DFT results

Cu(001) coating on LiYF4(101) (scheelite structure) | r2SCAN+rVV10 | film–substrate separation: 1.91 angstrom